First-principles data

Task: estimate the DFT (PBEsol) result for 2H-GaP.
Answer: mass density 4.16 g/cm^3 and signed distance to the hull of all other phases (positive above) 8 meV atom⁻¹
Measurements on GaP (zincblende, F-43m) find a density of 4138 kg/m³ (298 K).

Q: What does r2SCAN+rVV10 give for Cu16Cd7Sn8WTe16S16 in Cm?
A: The mass density is 5.70 g/cm^3, the signed distance to the hull of all other phases (positive above) is 109 meV atom⁻¹ and the E_coh per atom is 3.43 eV/atom.

Task: estimate the r2SCAN meta-GGA result for hexagonal Zr2Co12Si7 in P-6, hexagonal.
Answer: mass density 7.21 g/cm^3, signed distance to the hull of all other phases (positive above) 8 meV atom⁻¹, E_coh per atom 5.27 eV/atom and total DOS at the Fermi energy 0.57 per eV per atom

Task: estimate the r2SCAN+rVV10 result for tetragonal SrEu2Zn in P4/mmm, tetragonal.
Answer: mass density 5.25 g/cm^3, signed distance to the hull of all other phases (positive above) 30 meV atom⁻¹, E_coh per atom 2.23 eV/atom and total DOS at the Fermi energy 0.76 per eV per atom

Task: estimate the r2SCAN meta-GGA result for orthorhombic Rh2Ga in Pnma, orthorhombic.
Answer: mass density 11.10 g/cm^3, signed distance to the hull of all other phases (positive above) -2 meV atom⁻¹, E_coh per atom 5.06 eV/atom and total DOS at the Fermi energy 0.59 per eV per atom

Task: estimate the r2SCAN meta-GGA result for tetragonal CsRu2S2 in I4/mmm, tetragonal.
Answer: mass density 6.13 g/cm^3, signed distance to the hull of all other phases (positive above) -22 meV atom⁻¹, E_coh per atom 4.54 eV/atom and total DOS at the Fermi energy 0.26 per eV per atom

Q: What does r2SCAN meta-GGA give for hexagonal Cu6ZnSi in P-6m2, hexagonal?
A: The mass density is 8.41 g/cm^3, the signed distance to the hull of all other phases (positive above) is 11 meV atom⁻¹, the E_coh per atom is 3.76 eV/atom and the total DOS at the Fermi energy is 0.29 per eV per atom.

Q: What does r2SCAN meta-GGA give for tetragonal NpAl2Ge in P4/mmm, tetragonal?
A: The mass density is 7.84 g/cm^3, the signed distance to the hull of all other phases (positive above) is 15 meV atom⁻¹, the E_coh per atom is 4.23 eV/atom and the total DOS at the Fermi energy is 0.48 per eV per atom.

Task: estimate the r2SCAN meta-GGA result for orthorhombic ScO in Pmmn, orthorhombic.
Answer: mass density 3.52 g/cm^3, signed distance to the hull of all other phases (positive above) 76 meV atom⁻¹, E_coh per atom 6.57 eV/atom and total DOS at the Fermi energy 0.21 per eV per atom

Q: What does r2SCAN+rVV10 give for tetragonal CdZn3Se4 in I-42m, tetragonal?
A: The mass density is 5.45 g/cm^3 and the E_coh per atom is 2.94 eV/atom.

Task: estimate the r2SCAN meta-GGA result for orthorhombic Mn2CoAl2B2 in Cmmm, orthorhombic.
Answer: mass density 5.72 g/cm^3, signed distance to the hull of all other phases (positive above) 18 meV atom⁻¹, E_coh per atom 4.82 eV/atom and total DOS at the Fermi energy 0.37 per eV per atom

Task: estimate the r2SCAN+rVV10 result for Na2Se2O7 in P-1.
Answer: mass density 3.51 g/cm^3, signed distance to the hull of all other phases (positive above) -12 meV atom⁻¹ and E_coh per atom 3.71 eV/atom

Task: estimate the r2SCAN meta-GGA result for hexagonal Cu6ZnGe in P-6m2, hexagonal.
Answer: mass density 8.91 g/cm^3, signed distance to the hull of all other phases (positive above) 10 meV atom⁻¹, E_coh per atom 3.62 eV/atom and total DOS at the Fermi energy 0.29 per eV per atom

Task: estimate the r2SCAN meta-GGA result for TiTa5 in P21/m.
Answer: mass density 14.75 g/cm^3, signed distance to the hull of all other phases (positive above) 44 meV atom⁻¹, E_coh per atom 7.37 eV/atom and total DOS at the Fermi energy 1.41 per eV per atom

Task: estimate the r2SCAN meta-GGA result for tetragonal Zr2TaRu5B2 in P4/mbm, tetragonal.
Answer: mass density 10.71 g/cm^3, signed distance to the hull of all other phases (positive above) -77 meV atom⁻¹, E_coh per atom 7.04 eV/atom and total DOS at the Fermi energy 0.26 per eV per atom

Task: estimate the r2SCAN+rVV10 result for Ho2NBr2 in R-3m.
Answer: mass density 7.72 g/cm^3, signed distance to the hull of all other phases (positive above) -28 meV atom⁻¹ and total DOS at the Fermi energy 0.27 per eV per atom

Task: estimate the r2SCAN+U result for Sr16RhV7O32 in P4/mmm.
Answer: mass density 5.30 g/cm^3 and signed distance to the hull of all other phases (positive above) 50 meV atom⁻¹

Q: What does r2SCAN+rVV10 give for rhombohedral Mg4Ni5Sb4 in R3m, rhombohedral?
A: The mass density is 6.64 g/cm^3, the signed distance to the hull of all other phases (positive above) is 27 meV atom⁻¹, the E_coh per atom is 3.68 eV/atom and the total DOS at the Fermi energy is 0.44 per eV per atom.

Task: estimate the r2SCAN meta-GGA result for cubic Mg3TiNi2 in Fd-3m, cubic.
Answer: mass density 4.09 g/cm^3, signed distance to the hull of all other phases (positive above) -27 meV atom⁻¹, E_coh per atom 3.44 eV/atom and total DOS at the Fermi energy 0.43 per eV per atom

Task: estimate the DFT (PBEsol) result for hexagonal Sc4TlAl in P-6m2, hexagonal.
Answer: mass density 5.27 g/cm^3, signed distance to the hull of all other phases (positive above) 6 meV atom⁻¹ and total DOS at the Fermi energy 1.38 per eV per atom

Task: estimate the r2SCAN meta-GGA result for GaAl3As4 in P-43m.
Answer: mass density 4.10 g/cm^3, signed distance to the hull of all other phases (positive above) 3 meV atom⁻¹ and E_coh per atom 3.71 eV/atom

Q: What does r2SCAN meta-GGA give for tetragonal TaSiAs in P4/nmm, tetragonal?
A: The mass density is 9.77 g/cm^3, the signed distance to the hull of all other phases (positive above) is -48 meV atom⁻¹, the E_coh per atom is 5.71 eV/atom and the total DOS at the Fermi energy is 0.24 per eV per atom.

Q: What does r2SCANh give for monoclinic AgCu8B8C31N32 in Cm, monoclinic?
A: The mass density is 1.99 g/cm^3 and the signed distance to the hull of all other phases (positive above) is 558 meV atom⁻¹.

Q: What does r2SCAN meta-GGA give for OsZn15Sn16As24N8 in P1?
A: The mass density is 5.97 g/cm^3, the signed distance to the hull of all other phases (positive above) is 124 meV atom⁻¹ and the E_coh per atom is 3.05 eV/atom.

Task: estimate the r2SCAN meta-GGA result for orthorhombic Ho2GeSi in Amm2, orthorhombic.
Answer: mass density 8.26 g/cm^3, signed distance to the hull of all other phases (positive above) 8 meV atom⁻¹ and total DOS at the Fermi energy 0.43 per eV per atom

Task: estimate the r2SCAN+rVV10 result for tetragonal MgAgSb in I-4c2, tetragonal.
Answer: mass density 6.36 g/cm^3, signed distance to the hull of all other phases (positive above) 18 meV atom⁻¹ and E_coh per atom 2.85 eV/atom

Task: estimate the r2SCAN meta-GGA result for orthorhombic MnFeP.
Answer: mass density 6.78 g/cm^3, signed distance to the hull of all other phases (positive above) 36 meV atom⁻¹, E_coh per atom 4.26 eV/atom and total DOS at the Fermi energy 0.19 per eV per atom

Q: What does r2SCAN meta-GGA give for orthorhombic Tl2TeS3 in Pnma, orthorhombic?
A: The mass density is 6.09 g/cm^3, the signed distance to the hull of all other phases (positive above) is -35 meV atom⁻¹ and the E_coh per atom is 2.82 eV/atom.

Q: What does DFT-LDA give for trigonal WAlSi in P3212, trigonal?
A: The mass density is 9.56 g/cm^3, the signed distance to the hull of all other phases (positive above) is -3 meV atom⁻¹ and the total DOS at the Fermi energy is 0.51 per eV per atom.

Q: What does r2SCAN meta-GGA give for monoclinic KSrBi2 in C2/m, monoclinic?
A: The mass density is 5.53 g/cm^3, the signed distance to the hull of all other phases (positive above) is 101 meV atom⁻¹, the E_coh per atom is 2.46 eV/atom and the total DOS at the Fermi energy is 0.33 per eV per atom.

Q: What does r2SCAN meta-GGA give for monoclinic HgAu2SiSe2S2 in C2, monoclinic?
A: The mass density is 6.80 g/cm^3, the signed distance to the hull of all other phases (positive above) is 107 meV atom⁻¹ and the E_coh per atom is 3.13 eV/atom.

Q: What does r2SCAN meta-GGA give for hexagonal Mg2PtSi in P63/mmc, hexagonal?
A: The mass density is 6.70 g/cm^3, the signed distance to the hull of all other phases (positive above) is -12 meV atom⁻¹, the E_coh per atom is 4.11 eV/atom and the total DOS at the Fermi energy is 0.20 per eV per atom.